First-principles data

Compound & Space group & System & Functional & Remark & Result \\
\hline
zincite (zinc(II) oxide) & - & V$_{Zn}$-In$_{Zn}$ pair, μ$_{tot}$(q = 0) = 1 μB, μ$_{tot}$(q = -1) = 0 μB & hybrid DFT (HSE06) & such energies were too low in their lab check & vertical emission energy for radiative capture of an electron by the defect in charge state 0 0.86 eV; vertical optical transition energy for electron ionization at q = -1 2.29 eV; E$_{em}$ for hole capture at q = -1 (vertical, if radiative) 0.25 eV; E$_{abs}$ for hole photoemission to the valence band from q = 0 (vertical) 1.69 eV \\
cubic yttria & Ia$\bar{3}$ & Sn$_{Y}$ center, Y site surrounded by 6 O atoms averaging 2.28 Å away, m$_{tot}$(q = 0) = 1 μB, m$_{tot}$(q = -1) = 0 μB & DD-r²SCAN & one charge is never the lowest (negative U); the host also self-traps holes; such values missed their lab check & E$_{em}$ for hole capture at q = -1 (vertical, if radiative) 2.85 eV; E$_{abs}$ for hole photoemission to the valence band from q = 0 (vertical) 5.79 eV \\
monoclinic gallium(III) oxide & - & S$_{O}$ center, O site surrounded by 3 Ga atoms averaging 1.91 Å away, m$_{tot}$(q = +3) = 1 μB, m$_{tot}$(q = +2) = 0 μB & HISS & one charge is never the lowest (negative U); such values missed their lab check & vertical emission energy for radiative capture of an electron by the defect in charge state +3 2.98 eV \\
zinc-blende indium(III) phosphide & F$\bar{4}$3m & Os$_{In}$ center, μ$_{tot}$(q = +1) = 0 μB, μ$_{tot}$(q = 0) = 1 μB & HISS & such values missed their lab check & vertical emission energy for radiative capture of an electron by the defect in charge state +1 0.41 eV; vertical optical transition energy for electron ionization at q = 0 0.83 eV; E$_{em}$ for hole capture at q = 0 (vertical, if radiative) 0.90 eV; E$_{abs}$ for hole photoemission to the valence band from q = +1 (vertical) 1.31 eV \\
zinc-blende gallium(III) phosphide & F$\bar{4}$3m & Ir$_{Ga}$ center, μ$_{tot}$(q = +1) = 1 μB, μ$_{tot}$(q = 0) = 0 μB & DFT (r2SCAN) & the spin is unsure; such energies were too low in their lab check & vertical emission energy for radiative capture of an electron by the defect in charge state +1 1.12 eV; vertical optical transition energy for electron ionization at q = 0 1.56 eV; E$_{em}$ for hole capture at q = 0 (vertical, if radiative) 0.29 eV; E$_{abs}$ for hole photoemission to the valence band from q = +1 (vertical) 0.73 eV \\
zirconium orthosilicate & I4$_1$/amd & V$_{Si}$ center, μ$_{tot}$(q = -3) = 1 μB, μ$_{tot}$(q = -4) = 0 μB & HISS & one charge is never the lowest (negative U); such values missed their lab check & vertical emission energy for radiative capture of an electron by the defect in charge state -3 2.07 eV; vertical optical transition energy for electron ionization at q = -4 5.68 eV; E$_{em}$ for hole capture at q = -4 (vertical, if radiative) 1.73 eV; E$_{abs}$ for hole photoemission to the valence band from q = -3 (vertical) 5.35 eV \\
α-quartz SiO2 & P3221 & vacancy of Si next to interstitial H, net spin 1 μB at charge 0 and 0 μB at charge -1, in a metastable form at charge -1 & DD-r²SCAN & such values missed their lab check & vertical emission energy for radiative capture of an electron by the defect in charge state 0 2.43 eV; vertical optical transition energy for electron ionization at q = -1 7.12 eV; E$_{em}$ for hole capture at q = -1 (vertical, if radiative) 3.46 eV; E$_{abs}$ for hole photoemission to the valence band from q = 0 (vertical) 8.15 eV \\
diamond cubic silicon & - & Pt$_{Si}$-In$_{Si}$ pair, μ$_{tot}$(q = 0) = 1 μB, μ$_{tot}$(q = -1) = 0 μB & DD-r²SCAN & such values missed their lab check & vertical emission energy for radiative capture of an electron by the defect in charge state 0 0.27 eV; vertical optical transition energy for electron ionization at q = -1 0.58 eV; E$_{em}$ for hole capture at q = -1 (vertical, if radiative) 0.57 eV; E$_{abs}$ for hole photoemission to the valence band from q = 0 (vertical) 0.88 eV \\